crystal; space group; case; functional; remark; result
Mo3Al; Pm-3n; free-standing 0.43 nm thick (100) film, 3 atomic layers, both faces Al/Mo-terminated; RPBE on rescaled r²SCAN geometries; functionals differ widely on its moments; max. site magnetic moment 0.00 μB
titanium monoaluminide; P4/mmm; cleavage along the (111) plane, L1_0 structure, cleaved at an interlayer spacing of 2.31 Å, mixed Ti-Al termination on both surfaces; r2SCAN meta-GGA; r2SCAN probably overstates the clean faces' magnetism; "largest local moment μ_max for a cleavage gap opened by 1.9 Å without relaxation 0.96 μB; largest local moment μ_max for a cleavage gap opened by 2.6 Å without relaxation 0.97 μB; largest local moment μ_max for a cleavage gap opened by 3.6 Å without relaxation 0.98 μB; largest local moment μ_max in the unrelaxed, widely separated halves 0.98 μB"
columbium; Im-3m; isolated [111] wire in vacuum, 1.73 nm in diameter,, 37-atom repeat unit; r2SCAN meta-GGA; "magnetic here, unlike the bulk, perhaps spuriously; functionals differ widely on its moments; its moments gain little, and may vanish with more k-points; another spin state competes"; "max. site magnetic moment 0.14 μB; lowest site magnetic moment (largest moment taken as positive) -0.10 μB; sum of local magnetic moments per 37-atom cell 0.02 μB"
elemental rhodium; Fm-3m; unsupported 0.22-nm-thick nanosheet with (111) faces, made, 1 ML thick; r2SCAN meta-GGA; magnetic here, unlike the bulk, perhaps spuriously; "max. site magnetic moment 1.31 μB; sum of local magnetic moments per 1-atom cell 1.31 μB"